crystal & system & method & remark & initial-state In 1s binding-energy shift (relative to its element's mean in the defect-free film) [eV] & initial-state In 1s binding-energy shift (relative to the same atom without the defect) [eV] \\
\hline
amorphous In-Ga-Zn-O (In:Ga:Zn = 5:1:3) & In atom (bonded to 6 O; 3.89 Å from the defect) at an O vacancy (charge +2; the missing O was bonded to 1 Ga and 2 Zn; nearest metals Zn at 2.4 Å, Zn at 2.5 Å, Ga at 2.7 Å, In at 2.9 Å and Ga at 3.4 Å) & r2SCAN meta-GGA & not checked against measurements; a learned potential made the glass; without the cell's charged background, about 0.2 eV higher per unit of positive charge; with the core hole its sign may differ & -0.30 & 0.05 \\
InGaZnO$_4$ (amorphous) & In atom (bonded to 6 O; to 5 O without the defect; 2.61 Å from the defect) at interstitial H (charge -1; as a hydroxyl; nearest metals Ga at 2.4 Å, In at 2.6 Å, Ga at 2.7 Å, Zn at 2.8 Å and In at 3.3 Å) & r2SCAN meta-GGA & not checked against measurements; a learned potential made the glass; it may ionize in a larger cell; metals trap two of the electrons, and in HSE06 such forms are almost never as stable as charge +1; without the cell's charged background, about 0.2 eV higher per unit of positive charge; with the core hole its sign may differ & 0.12 & -0.11 \\
amorphous In-Ga-Zn-O (In:Ga:Zn = 3:1:1) & In atom (bonded to 5 O; to 6 O without the defect; 2.42 Å from the defect) at an O vacancy (charge +2; the missing O was bonded to 2 In and 2 Zn; nearest metals Zn at 2.2 Å, In at 2.4 Å, In at 2.5 Å, Zn at 2.7 Å and Ga at 3.4 Å) & r2SCAN meta-GGA & not checked against measurements; a learned potential made the glass; without the cell's charged background, about 0.2 eV higher per unit of positive charge; with the core hole its sign may differ & -0.11 & 0.32 \\
amorphous InZnO_x (In/Zn = 5/1) & In atom (bonded to 5 O; 3.39 Å from the defect) at an O vacancy (charge 0; the missing O was bonded to 3 In; nearest metals In at 1.9 Å, In at 2.5 Å, In at 2.5 Å, In at 3.1 Å and In at 3.3 Å) & r2SCAN meta-GGA & not checked against measurements; a learned potential made the glass; it may ionize in a larger cell; with the core hole its sign may differ & -0.35 & -0.04 \\
amorphous InGaO_x (In/Ga = 1/1) & In atom (bonded to 5 O; 3.80 Å from the defect) at an O vacancy holding one H (charge +1; as H on metal; the missing O was bonded to 1 In and 3 Ga; nearest metals Ga at 1.8 Å, In at 2.0 Å, Ga at 2.5 Å, Ga at 2.7 Å and Ga at 3.0 Å) & r2SCAN meta-GGA & not checked against measurements; a learned potential made the glass; without the cell's charged background, about 0.2 eV higher per unit of positive charge; with the core hole its sign may differ & 0.23 & 0.03 \\
amorphous InZnO_x (In/Zn = 1/3) & In atom (bonded to 6 O; to 5 O without the defect; 2.72 Å from the defect) at interstitial H (charge +1; as a hydroxyl; nearest metals Zn at 2.1 Å, Zn at 2.4 Å, In at 2.6 Å, In at 2.7 Å and Zn at 2.7 Å) & r2SCAN meta-GGA & not checked against measurements; a learned potential made the glass; includes a lasting rearrangement of the glass; without the cell's charged background, about 0.2 eV higher per unit of positive charge; with the core hole its sign may differ & 0.09 & -0.17 \\
amorphous In-Ga-Zn-O (In:Ga:Zn = 4:2:3) & In atom (bonded to 5 O and 1 H; to 6 O without the defect; 2.02 Å from the defect) at an O vacancy holding one H (charge -1; as H on metal; the missing O was bonded to 2 In and 2 Zn; nearest metals In at 2.1 Å, Zn at 2.2 Å, Zn at 2.3 Å, In at 2.4 Å and In at 2.8 Å) & r2SCAN meta-GGA & not checked against measurements; a learned potential made the glass; it may ionize in a larger cell; metals trap two of the electrons, and in HSE06 such forms are almost never as stable as charge +1; without the cell's charged background, about 0.2 eV higher per unit of positive charge; with the core hole its sign may differ & 0.48 & 0.34 \\
amorphous In-Zn oxide (In:Zn = 1:5) & In atom (bonded to 5 O; 1.80 Å from the defect) at an O vacancy (charge +2; the missing O was bonded to 2 In and 2 Zn; nearest metals In at 1.8 Å, Zn at 2.2 Å, Zn at 2.5 Å, In at 2.9 Å and Zn at 3.2 Å) & r2SCAN meta-GGA & not checked against measurements; a learned potential made the glass; without the cell's charged background, about 0.2 eV higher per unit of positive charge; with the core hole its sign may differ & 0.32 & 0.88 \\